Computed values

r²SCAN ΔSCF on r²SCAN+rVV10 geometries predicts that a surface Hf atom (bonded to 6 O, and to I of the adsorbate; 3.3 Å below the adsorbate-free surface's top heavy atom) beside intact adsorbed EtI on a-HfO2 (6.7 OH/nm²) (adsorbed at an areal density of 0.84/nm²) (remark: its lab check passed, but had no case like this; one small patch, and a learned potential made the glass; less sure for a transition metal in a compound) has a core-level Hf 4f7/2 binding-energy shift (relative to the substrate's own line) of 0.23 eV, an initial-state part of the Hf 4f7/2 shift (relative to the substrate's own line) of 0.18 eV and a final-state (screening) part of the Hf 4f7/2 shift (relative to the substrate's own line) of 0.05 eV.